{"formula": "Bi₂SiO₅(310)", "sg": "Cmc2₁, #36", "xc": "r²SCAN", "γ_surf [J m⁻²]": 0.68}
{"formula": "La₁₅Ge₉O(101̄1)", "sg": "P6₃mc, #186", "xc": "r²SCAN", "γ_surf [J m⁻²]": 0.84}
{"formula": "Mn3Rh3Si2B", "sg": "P-62m", "case": "(10-10) surface", "xc": "r²SCAN", "γ_surf [J m⁻²]": 1.95}
{"formula": "Cs4PH2I3", "sg": "Fmm2", "case": "(111) surface", "xc": "r²SCAN", "γ_surf [J m⁻²]": 0.13}
{"formula": "CuSe4S2Br2", "sg": "P-1", "case": "(110) surface", "xc": "r²SCAN+rVV10", "γ_surf [J m⁻²]": 0.25}
{"formula": "La₂FeMoO₆(011)", "sg": "P2₁/c, #14", "xc": "r²SCAN", "remark": "may be polar", "γ_surf [J m⁻²]": 1.21}
{"formula": "Ti₂Fe₃Al(010)", "sg": "Cmcm, #63", "xc": "r²SCAN", "γ_surf [J m⁻²]": 2.18}
{"formula": "MnMoF₅(110)", "sg": "C2/c, #15", "xc": "r²SCAN+U", "γ_surf [J m⁻²]": 0.50}
{"formula": "Cr₂TiCN₂(011̄3)", "sg": "P3̄m1, #164", "xc": "r²SCAN", "remark": "may be polar", "γ_surf [J m⁻²]": 1.86}
{"formula": "KLaVWO₆(101̄4)", "sg": "R3̄, #148", "xc": "r²SCAN", "γ_surf [J m⁻²]": 1.18}
{"formula": "Cd₈O₇Te(211)", "sg": "Fm3̄m, #225", "xc": "r²SCAN", "remark": "perhaps lowered by a distortion", "γ_surf [J m⁻²]": 0.33}
{"formula": "MgInGaSe₄(103)", "sg": "I4̄, #82", "xc": "r²SCAN+rVV10", "γ_surf [J m⁻²]": 0.68}
{"formula": "Ti₄MnInGaAl(100)", "sg": "Pmmm, #47", "xc": "r²SCAN", "γ_surf [J m⁻²]": 1.64}
{"formula": "MnCo(015)", "sg": "Imma, #74", "xc": "r²SCAN", "γ_surf [J m⁻²]": 2.16}
{"formula": "Cu₂InGaS₄(001)", "sg": "I4̄2m, #121", "xc": "r²SCAN", "γ_surf [J m⁻²]": 0.40}
{"formula": "rutile SnO₂(100)", "sg": "P4₂/mnm, #136", "xc": "r²SCAN", "γ_surf [J m⁻²]": 1.46}
{"formula": "PrH₃(011)", "sg": "Pnnm, #58", "xc": "PBEsol", "γ_surf [J m⁻²]": 0.72}
{"formula": "LaBiOSeS", "sg": "P4/nmm", "case": "(001) surface", "xc": "r²SCAN", "γ_surf [J m⁻²]": 0.14}
{"formula": "TiWN2", "sg": "P63/mmc", "case": "(10-10) surface", "xc": "r²SCAN", "γ_surf [J m⁻²]": 1.67}
{"formula": "NaBaMnTaO6", "sg": "F-43m", "case": "(110) surface", "xc": "r²SCAN", "γ_surf [J m⁻²]": 1.22}
{"formula": "LaTh2Mn3C6", "sg": "Amm2", "case": "(111) surface", "xc": "r²SCAN", "γ_surf [J m⁻²]": 1.69}
{"formula": "MoMn", "sg": "Pm-3m", "case": "(211) surface", "xc": "r²SCAN", "γ_surf [J m⁻²]": 2.29}
{"formula": "NaCdP", "sg": "P4/nmm", "case": "(001) surface", "xc": "r²SCAN", "γ_surf [J m⁻²]": 0.31}
{"formula": "Co₂TiSi(101)", "sg": "Pnma, #62", "xc": "r²SCAN", "γ_surf [J m⁻²]": 2.16}